{"formula": "In4AsSb3", "sg": "Pc", "xc": "MACE-MPA-0 (machine-learned potential)", "bulk modulus [GPa]": 42}